Calculated properties

We ran PBEsol ΔSCF on r2SCAN+rVV10 geometries on a surface Al atom (bonded to 3 N and F; 1.8 Å below the adsorbate-free surface's top heavy atom) beside intact adsorbed TiCl4 on AlN(0001) with 75% F coverage relative to the top-layer Al sites (coverage = 1.00/nm2) (remark: its lab check passed, but had no case like this; the slab has an unscreened polarization field; the slab's own field lowers the top's lines by roughly 0.55 eV against the substrate's; its calibration, in a metal, may not carry over; a bond of the surface opens) and found that its core-level Al 2p3/2 binding energy (from the vacuum level of the adsorbate-free surface, calibrated to one measured line) is 80.70 eV.

We ran a mean-field microkinetic model on RPBE//rev-vdW-DF2 (worse than guessing on published processes) on thermal ALD of TiSi2 on Si-terminated C49-TiSi2(021) (axes a < c < b) from Ti(CH3)2Cp2, then SiH2I2 (doses: 10 Pa for 2 s then 100 Pa for 10 s, with 5 s purges) (remark: this model missed its lab check; the model has no sink for the precursor's carbon, so any that stays limits growth; some by-products' volatility is assumed; no growth of TiSi2; that may be false, as this functional puts deposition too far uphill) and found that its net Si growth per cycle (100 °C) is 0.00 atoms/nm², its net Ti growth per cycle (100 °C) is 0.00 atoms/nm², its net Si growth per cycle (200 °C) is 0.00 atoms/nm², its net Ti growth per cycle (200 °C) is 0.00 atoms/nm², its net Si growth per cycle (300 °C) is 0.00 atoms/nm² and its net Ti growth per cycle (300 °C) is 0.00 atoms/nm².

When an N atom (bonded to 2 C and Si) of intact adsorbed SiMe2(NMe2)2 on bare monoclinic HfO2(001) (coverage 0.95 per nm²) is calculated with PBEsol ΔSCF on r2SCAN+rVV10 geometries (remark: its lab check passed, but had no case like this; the surface is metastable, as it has a lower form; a bond of the surface opens), the core-level N 1s binding energy (from the vacuum level of the adsorbate-free surface, calibrated to one measured line) is 404.23 eV.

When a near-interface Ga vacancy, Si3N4 on the polar faces of Al0.25Ga0.75N (3.2 Å into the Al0.25Ga0.75N from interface 1, the metal face, (0001), of Al0.25Ga0.75N against Si3N4, site bonded to 4 N) is calculated with hybrid DFT (HSE06) (remark: one site in one model; the defect moves or rebonds away from this site), the net spin moment (charge state +2) is 1 μB, the shortest distance across the vacancy, N-N (charge state +2) is 1.25 Å and the largest Hirshfeld spin of one atom, on Ga (charge state +2) is 0.18 μB.

We ran rev-vdW-DF2//r2SCAN+rVV10 on the ligand transfer F* + Sn(acac)2 → acac* + SnF(acac), which hands acac to a top Mg atom (originally bonded to 5 F) on MgF2(110) (1.58 nm² cell) (remark: not checked against measurements) and found that its adsorption energy before reaction (negative if bound) is -1.09 eV, its reaction energy (from the separated reactants to the separated products) is -0.48 eV, its reaction energy (from the separated reactants to the adsorbed products, before desorption) is -0.58 eV and its desorption energy of the gaseous product is 0.09 eV.

We ran binary-encounter-Bethe (BEB) theory on G0W0 levels//ωB97X-D3(BJ) on gaseous Co(CO)2(NO)(NH3) (name: amminedicarbonyl(nitrosyl)cobalt) (remark: not checked against measurements; spin-contaminated) and found that its peak total electron-impact ionization cross section is 17.1 Å² and its electron energy at the peak of the ionization cross section is 96 eV.

When W_ad on Si/W-terminated C11b-WSi2(103) (ideal bulk termination) is calculated with DFT (r2SCAN) (remark: this method missed its lab check on pure metals' adatoms; its lowest form is W on Si's site plus Si adatom; this ideal face wouldn't be stable in equilibrium), the migration barrier (along [010]) is 0.54 eV, the migration barrier counted from the lowest metastable state on its path (along [010]) is 0.35 eV and the saddle-point energy relative to the unreconstructed defect (along [010]) is 0.17 eV.

When a P atom (bonded to 3 H, and to Ge of the surface) of intact adsorbed PH3 on bare Ge(100), with buckled dimers (p(2×2)) (coverage 0.78 per nm²) is calculated with HSE06 ΔSCF on r2SCAN+rVV10 geometries (remark: its lab check passed, but had no case like this), the core-level P 2p3/2 binding energy (from the vacuum level of the adsorbate-free surface, calibrated to one measured line) is 136.56 eV.